{"compound": "free-standing (100) slab of polar orthorhombic (Pca21) HfO2 with 6 cation layers", "system": "polar axis along c, 1×2 cell, no passivation, 2 Hf replaced by Nd with 1 vacant O site(s) per 51 Å² cell, dopants in the middle layers", "method": "LDA on r²SCAN+rVV10 geometries", "remark": "not checked against measurements; the doped film is only metastable; includes a rearrangement of a face", "solution energy of Nd taking up hexagonal Nd2O3 and giving off monoclinic HfO2 [eV per Nd]": 0.822, "absolute value of the change in the vacuum potential jump on dopant incorporation [eV]": 0.70}
{"compound": "isolated slab with 6 metal-atom layers built from bulk P21/c ZrO2 in the (001) orientation", "system": "p(2×1), clean surfaces, 2 substitutional Nd at Zr sites with 1 O vacancy per 54 Å² cell, dopants in the surface cation layer", "method": "PBEsol on r²SCAN+rVV10 geometries", "remark": "not checked against measurements; includes a lasting rearrangement of the host", "solution energy of Nd taking up hexagonal Nd2O3 and giving off monoclinic ZrO2 [eV per Nd]": -0.346, "dopant-induced shift in the vacuum-level step ΔE_vac (dopant side minus far side) [eV]": -1.80}